With HSE06+SOC, we obtain for holes in Ba4SnF10 (I4/m) (remark: The holes are so heavy that they may hop rather than move in bands, which the calculation assumes) a 300 K Seebeck coefficient when doped to 1e+18 carriers per cubic centimeter of 750 μV K⁻¹, a 300 K Seebeck coefficient when doped to 1e+19 carriers per cubic centimeter of 552 μV K⁻¹, a 300 K Seebeck coefficient when doped to 1e+20 carriers per cubic centimeter of 352 μV K⁻¹ and a 300 K Seebeck coefficient when doped to 1e+21 carriers per cubic centimeter of 144 μV K⁻¹.
Calculations on MgIn2HfO6 (R3, rhombohedral) with r2SCAN meta-GGA (remark: signs depend on the cell's orientation) yield a NLO coefficient d11 of 1.83 pm/V, a NLO coefficient d22 of 1.66 pm/V, a NLO coefficient d33 of -1.41 pm/V and a NLO coefficient d31 of 0.20 pm/V.
Calculations on KScSeS (R3m, rhombohedral) with r2SCAN meta-GGA yield an isochoric specific heat capacity (298 K) of 0.480 kJ/(kg K).
With HSE06+SOC, we obtain for Sb2S3 (R-3m, rhombohedral) a thermoelectric power of the undoped crystal at 600 K with density-of-states scattering of -511 μV K⁻¹ and a thermoelectric power of the undoped crystal at 900 K with density-of-states scattering of -378 μV K⁻¹.
Calculations on BeI2 (I41/acd) (at 600 K) with r²SCAN+rVV10 yield a median mean free path of heat-carrying phonons of 12 nm, a median velocity of the phonons responsible for heat conduction of 1.4 km/s and a median τ_ph (heat carriers) of 8.1 ps.
Calculations on Zr3Si2 (P4/mbm) with r2SCAN meta-GGA yield a ħΩ_p of 3.5 eV, an rms Fermi velocity of 0.34 ×10⁶ m/s, a spin-summed Fermi-level DOS of 0.78 per eV per atom, an electron-phonon coupling strength of 0.41, a transport electron-phonon coupling constant of 0.41 and a λ_tr-weighted median phonon energy of 21 meV.
Calculations on CuGa5S8 (P-42m, tetragonal) with r2SCAN meta-GGA yield a stiffness coefficient c11 of 81.9 GPa, a stiffness coefficient c12 of 47.9 GPa, a stiffness coefficient c13 of 35.4 GPa, a stiffness coefficient c33 of 76.6 GPa, a stiffness coefficient c44 of 39.8 GPa and a stiffness coefficient c66 of 55.3 GPa.
Calculations on Hf(AsO4)F (C2/m, monoclinic) (at 300 K) with r2SCAN meta-GGA yield a lattice thermal conductivity (k_L) of 4.8 W/(m·K), an isotopically pure κ_ph of 4.8 W/(m·K), a lattice thermal conductivity κ_L for 100 nm grains of 3.6 W/(m·K), a lattice thermal diffusivity of 2.0 mm²/s, an isochoric volumetric heat capacity of 2.39 MJ/(m³ K) and a heat-capacity-weighted mean anharmonic linewidth relative to frequency (%) of 2.7.
Calculations on KBrO3 (R3m, rhombohedral) with r2SCAN meta-GGA yield a maximum squared thickness-shear coupling factor of 15.0 %, a thin-film piezo coefficient e31f (max.) of 0.27 C m⁻² and a largest energy harvesting figure of merit e_31,f²/ε of 0.93 GPa.
Calculations on Lu2S3 (R-3c) with r2SCAN meta-GGA yield an E_hull of 16 meV atom⁻¹, a cohesive energy (E_coh) of 5.81 eV/atom and a mass per unit volume of 6.26 g/cm³. In experiments on it, the density is 6.26 g/cm³ (corundum).
Calculations on C15 HfZn2 with r2SCAN meta-GGA yield an average on-site force constant of Hf of 125 N/m and an average on-site force constant of Zn of 103 N/m.
Calculations on SrLaGa3O7 (Cmm2) with r2SCAN meta-GGA yield a peak center of the strongest Raman line of 526 cm⁻¹, an area percentage of the strongest Raman peak of 21, a scattering efficiency of the strongest Raman line of 56 ×10⁻⁹ per cm per sr, a Raman efficiency (total) of 270 ×10⁻⁹ per cm per sr and a ⟨ε_∞⟩ of 3.42.